compound, case, method, remark, result
gaseous SiCl2I2, 10 Pa in N2 diluent (100 Pa), unimolecular rate theory on r²SCAN-D4//PBE0-D3(BJ), the same calculation in ωB97M-V missed its lab check on main-group rates, "upper bound on the total one-step unimolecular decomposition rate constant, as log10(k/s⁻¹), at 100 °C -21.7; upper bound on the total one-step unimolecular decomposition rate constant, as log10(k/s⁻¹), at 200 °C -14.2; upper bound on the total one-step unimolecular decomposition rate constant, as log10(k/s⁻¹), at 300 °C -9.4; upper bound on the total one-step unimolecular decomposition rate constant, as log10(k/s⁻¹), at 400 °C -6.2; temperature where the upper bound to the summed rate of one-step unimolecular decomposition pathways equals 0.01 s⁻¹ 605 °C"
gaseous cyclo[C(CH3)(SiI3)CHCHCHCH], 10 Pa in N2 diluent (100 Pa), unimolecular rate theory on PBE0-D3(BJ), the same calculation in ωB97M-V missed its lab check on main-group rates; faster routes may be missing, "upper bound on the total one-step unimolecular decomposition rate constant, as log10(k/s⁻¹), at 100 °C -14.0; upper bound on the total one-step unimolecular decomposition rate constant, as log10(k/s⁻¹), at 200 °C -6.6; upper bound on the total one-step unimolecular decomposition rate constant, as log10(k/s⁻¹), at 300 °C -1.9; upper bound on the total one-step unimolecular decomposition rate constant, as log10(k/s⁻¹), at 400 °C 1.5; temperature where the upper bound to the summed rate of one-step unimolecular decomposition pathways equals 0.01 s⁻¹ 295 °C"
gaseous CoCp(CO)2, 10 Pa in N2 diluent (100 Pa), unimolecular rate theory on PBE0-D3(BJ), "the same calculation in ωB97M-V missed its lab check on main-group rates; the fastest channel needs a change of spin, so may be far slower", "upper bound on the total one-step unimolecular decomposition rate constant, as log10(k/s⁻¹), at 100 °C -0.6; upper bound on the total one-step unimolecular decomposition rate constant, as log10(k/s⁻¹), at 200 °C 2.8; upper bound on the total one-step unimolecular decomposition rate constant, as log10(k/s⁻¹), at 300 °C 4.5; upper bound on the total one-step unimolecular decomposition rate constant, as log10(k/s⁻¹), at 400 °C 5.5; temperature where the upper bound to the summed rate of one-step unimolecular decomposition pathways equals 0.01 s⁻¹ 75 °C"
gaseous Al(CH3)ClI, 10 Pa in 100 Pa of N2, unimolecular rate theory on r²SCAN-D4//PBE0-D3(BJ), the same calculation in ωB97M-V missed its lab check on main-group rates, "upper bound on the total one-step unimolecular decomposition rate constant, as log10(k/s⁻¹), at 100 °C -26.4; upper bound on the total one-step unimolecular decomposition rate constant, as log10(k/s⁻¹), at 200 °C -17.3; upper bound on the total one-step unimolecular decomposition rate constant, as log10(k/s⁻¹), at 300 °C -11.5; upper bound on the total one-step unimolecular decomposition rate constant, as log10(k/s⁻¹), at 400 °C -7.5; temperature where the upper bound to the summed rate of one-step unimolecular decomposition pathways equals 0.01 s⁻¹ 640 °C"
gaseous Ru(C6H6)(chd), "10 Pa in 100 Pa of N2, chd: 1,3-cyclohexadiene", unimolecular rate theory on ωB97M(2)//PBE0-D3(BJ), the same calculation in ωB97M-V missed its lab check on main-group rates; faster routes may be missing; far from the other functionals, "upper bound on the total one-step unimolecular decomposition rate constant, as log10(k/s⁻¹), at 100 °C -30.6; upper bound on the total one-step unimolecular decomposition rate constant, as log10(k/s⁻¹), at 200 °C -20.2; upper bound on the total one-step unimolecular decomposition rate constant, as log10(k/s⁻¹), at 300 °C -13.4; upper bound on the total one-step unimolecular decomposition rate constant, as log10(k/s⁻¹), at 400 °C -8.6; temperature where the upper bound to the summed rate of one-step unimolecular decomposition pathways equals 0.01 s⁻¹ 615 °C"
gaseous Pt(CH3)2(CO)2, 10 Pa in N2 diluent (100 Pa), unimolecular rate theory on CCSD(T)//PBE0-D3(BJ), the same calculation in ωB97M-V missed its lab check on main-group rates, "upper bound on the total one-step unimolecular decomposition rate constant, as log10(k/s⁻¹), at 100 °C -0.8; upper bound on the total one-step unimolecular decomposition rate constant, as log10(k/s⁻¹), at 200 °C 2.5; upper bound on the total one-step unimolecular decomposition rate constant, as log10(k/s⁻¹), at 300 °C 4.2; upper bound on the total one-step unimolecular decomposition rate constant, as log10(k/s⁻¹), at 400 °C 5.2; temperature where the upper bound to the summed rate of one-step unimolecular decomposition pathways equals 0.01 s⁻¹ 75 °C"
gaseous NbI5, 10 Pa in N2 diluent (100 Pa), unimolecular rate theory on r²SCAN-D4//PBE0-D3(BJ), the same calculation in ωB97M-V missed its lab check on main-group rates, "upper bound on the total one-step unimolecular decomposition rate constant, as log10(k/s⁻¹), at 100 °C -3.0; upper bound on the total one-step unimolecular decomposition rate constant, as log10(k/s⁻¹), at 200 °C 0.4; upper bound on the total one-step unimolecular decomposition rate constant, as log10(k/s⁻¹), at 300 °C 2.3; upper bound on the total one-step unimolecular decomposition rate constant, as log10(k/s⁻¹), at 400 °C 3.6; temperature where the upper bound to the summed rate of one-step unimolecular decomposition pathways equals 0.01 s⁻¹ 125 °C"
gaseous CH3CH(CH3)CH(CH3)CH3, 10 Pa in N2 diluent (100 Pa), unimolecular rate theory on ωB97M(2)//PBE0-D3(BJ), the same calculation in ωB97M-V missed its lab check on main-group rates; faster routes may be missing, "upper bound on the total one-step unimolecular decomposition rate constant, as log10(k/s⁻¹), at 100 °C -29.0; upper bound on the total one-step unimolecular decomposition rate constant, as log10(k/s⁻¹), at 200 °C -18.5; upper bound on the total one-step unimolecular decomposition rate constant, as log10(k/s⁻¹), at 300 °C -11.6; upper bound on the total one-step unimolecular decomposition rate constant, as log10(k/s⁻¹), at 400 °C -6.8; temperature where the upper bound to the summed rate of one-step unimolecular decomposition pathways equals 0.01 s⁻¹ 545 °C"
gaseous Al(CH3CH(CH2)CH3)2(CH2CHCH2), 10 Pa in N2 diluent (100 Pa), unimolecular rate theory on ωB97M(2)//PBE0-D3(BJ), the same calculation in ωB97M-V missed its lab check on main-group rates, "upper bound on the total one-step unimolecular decomposition rate constant, as log10(k/s⁻¹), at 100 °C -2.9; upper bound on the total one-step unimolecular decomposition rate constant, as log10(k/s⁻¹), at 200 °C 0.5; upper bound on the total one-step unimolecular decomposition rate constant, as log10(k/s⁻¹), at 300 °C 2.8; upper bound on the total one-step unimolecular decomposition rate constant, as log10(k/s⁻¹), at 400 °C 4.3; temperature where the upper bound to the summed rate of one-step unimolecular decomposition pathways equals 0.01 s⁻¹ 125 °C"
gaseous CH3CH(CH3)NCH2, 10 Pa in N2 diluent (100 Pa), unimolecular rate theory on PBE0-D3(BJ), the same calculation in ωB97M-V missed its lab check on main-group rates; faster routes may be missing, "upper bound on the total one-step unimolecular decomposition rate constant, as log10(k/s⁻¹), at 100 °C -20.9; upper bound on the total one-step unimolecular decomposition rate constant, as log10(k/s⁻¹), at 200 °C -12.3; upper bound on the total one-step unimolecular decomposition rate constant, as log10(k/s⁻¹), at 300 °C -6.7; upper bound on the total one-step unimolecular decomposition rate constant, as log10(k/s⁻¹), at 400 °C -2.8; temperature where the upper bound to the summed rate of one-step unimolecular decomposition pathways equals 0.01 s⁻¹ 425 °C"
gaseous Mo(PF3)6, 10 Pa in N2 diluent (100 Pa), unimolecular rate theory on PBE0-D3(BJ), the same calculation in ωB97M-V missed its lab check on main-group rates, "upper bound on the total one-step unimolecular decomposition rate constant, as log10(k/s⁻¹), at 100 °C -5.6; upper bound on the total one-step unimolecular decomposition rate constant, as log10(k/s⁻¹), at 200 °C 0.1; upper bound on the total one-step unimolecular decomposition rate constant, as log10(k/s⁻¹), at 300 °C 3.7; upper bound on the total one-step unimolecular decomposition rate constant, as log10(k/s⁻¹), at 400 °C 6.2; temperature where the upper bound to the summed rate of one-step unimolecular decomposition pathways equals 0.01 s⁻¹ 160 °C"
gaseous Mo(CH2CHCHCH2)3, 10 Pa in N2 diluent (100 Pa), unimolecular rate theory on CCSD(T)//PBE0-D3(BJ), "the same calculation in ωB97M-V missed its lab check on main-group rates; the fastest channel needs a change of spin, so may be far slower; a ground state's spin is unsure", "upper bound on the total one-step unimolecular decomposition rate constant, as log10(k/s⁻¹), at 100 °C -4.4; upper bound on the total one-step unimolecular decomposition rate constant, as log10(k/s⁻¹), at 200 °C 1.0; upper bound on the total one-step unimolecular decomposition rate constant, as log10(k/s⁻¹), at 300 °C 4.5; upper bound on the total one-step unimolecular decomposition rate constant, as log10(k/s⁻¹), at 400 °C 6.1; temperature where the upper bound to the summed rate of one-step unimolecular decomposition pathways equals 0.01 s⁻¹ 140 °C"
gaseous WOF4, 10 Pa in 100 Pa of N2, unimolecular rate theory on r²SCAN-D4//PBE0-D3(BJ), the same calculation in ωB97M-V missed its lab check on main-group rates, "upper bound on the total one-step unimolecular decomposition rate constant, as log10(k/s⁻¹), at 100 °C -58.8; upper bound on the total one-step unimolecular decomposition rate constant, as log10(k/s⁻¹), at 200 °C -42.5; upper bound on the total one-step unimolecular decomposition rate constant, as log10(k/s⁻¹), at 300 °C -31.9; upper bound on the total one-step unimolecular decomposition rate constant, as log10(k/s⁻¹), at 400 °C -24.5"
gaseous cyclo[CH(CH3)CH2CH2CH2CH2], 10 Pa in N2 diluent (100 Pa), unimolecular rate theory on ωB97M-V//PBE0-D3(BJ), this method missed its lab check on main-group rates; faster routes may be missing, "upper bound on the total one-step unimolecular decomposition rate constant, as log10(k/s⁻¹), at 100 °C -31.5; upper bound on the total one-step unimolecular decomposition rate constant, as log10(k/s⁻¹), at 200 °C -20.8; upper bound on the total one-step unimolecular decomposition rate constant, as log10(k/s⁻¹), at 300 °C -13.8; upper bound on the total one-step unimolecular decomposition rate constant, as log10(k/s⁻¹), at 400 °C -8.9; temperature where the upper bound to the summed rate of one-step unimolecular decomposition pathways equals 0.01 s⁻¹ 615 °C"
gaseous TaBr4, 10 Pa in N2 diluent (100 Pa), unimolecular rate theory on PBE0-D3(BJ), the same calculation in ωB97M-V missed its lab check on main-group rates; a ground state's spin is unsure, "upper bound on the total one-step unimolecular decomposition rate constant, as log10(k/s⁻¹), at 100 °C -34.2; upper bound on the total one-step unimolecular decomposition rate constant, as log10(k/s⁻¹), at 200 °C -23.6; upper bound on the total one-step unimolecular decomposition rate constant, as log10(k/s⁻¹), at 300 °C -16.9; upper bound on the total one-step unimolecular decomposition rate constant, as log10(k/s⁻¹), at 400 °C -12.3"
gaseous Al(CH3CH(CH2)CH3)2(hfac), "10 Pa in 100 Pa of N2, hfac: hexafluoroacetylacetonate", unimolecular rate theory on ωB97M-V//PBE0-D3(BJ), this method missed its lab check on main-group rates; faster routes may be missing, "upper bound on the total one-step unimolecular decomposition rate constant, as log10(k/s⁻¹), at 100 °C -12.5; upper bound on the total one-step unimolecular decomposition rate constant, as log10(k/s⁻¹), at 200 °C -5.4; upper bound on the total one-step unimolecular decomposition rate constant, as log10(k/s⁻¹), at 300 °C -0.8; upper bound on the total one-step unimolecular decomposition rate constant, as log10(k/s⁻¹), at 400 °C 2.4; temperature where the upper bound to the summed rate of one-step unimolecular decomposition pathways equals 0.01 s⁻¹ 270 °C"